Compound & Case & Theory & Remark & ¹⁷O C_Q [MHz] & Asymmetry parameter η of the electric field gradient tensor \\
\hline
amorphous InGaZnO4 & O atom (bonded to 2 In and 1 Ga; 3.93 Å from the defect) at interstitial H (charge -1; as H on metal; nearest metals Zn at 1.7 Å, In at 1.9 Å, Zn at 2.7 Å, In at 2.9 Å and Ga at 3.3 Å) & r2SCAN & such values missed their lab check; a learned potential made the glass; usually not the lowest form at this charge; includes a lasting rearrangement of the glass & 5.77 & 0.38 \\